{"formula": "single Sn adatom at a type-A step edge (square microfacet) of Co(0001)", "xc": "transition-state theory on RPBE", "remark": "the same calculation in r2SCAN+rVV10 missed its lab check on barriers; the prefactor is assumed, and may be tenfold off", "rate constant k(25 °C) per path for descent of the step by the exchange mechanism [s⁻¹]": 360, "rate constant k(100 °C) per path for descent of the step by the exchange mechanism [s⁻¹]": 26000, "rate constant k(250 °C) per path for descent of the step by the exchange mechanism [s⁻¹]": 3.5e+06, "rate constant k(400 °C) per path for descent of the step by the exchange mechanism [s⁻¹]": 5.3e+07}
{"formula": "single Mn atom adsorbed at the B step edge (triangular microfacet) of Pt(111)", "xc": "transition-state theory on RPBE with PBEsol's prefactor", "remark": "the same calculation in r2SCAN+rVV10 missed its lab check on barriers; the prefactor is assumed, and may be tenfold off", "rate constant k(25 °C) per path for descent of the step by the exchange mechanism [s⁻¹]": 870, "rate constant k(100 °C) per path for descent of the step by the exchange mechanism [s⁻¹]": 70000, "rate constant k(250 °C) per path for descent of the step by the exchange mechanism [s⁻¹]": 1e+07, "rate constant k(400 °C) per path for descent of the step by the exchange mechanism [s⁻¹]": 1.6e+08}
{"formula": "a single Rh adatom at an A step (with a square microfacet) of Os(0001)", "xc": "transition-state theory on RPBE with r²SCAN+rVV10's prefactor", "remark": "the same calculation in r2SCAN+rVV10 missed its lab check on barriers; the prefactor is assumed, and may be tenfold off", "rate constant k(25 °C) per path for descent of the step by the exchange mechanism [s⁻¹]": 1.3e-09, "rate constant k(100 °C) per path for descent of the step by the exchange mechanism [s⁻¹]": 2.7e-05, "rate constant k(250 °C) per path for descent of the step by the exchange mechanism [s⁻¹]": 2.2, "rate constant k(400 °C) per path for descent of the step by the exchange mechanism [s⁻¹]": 1200}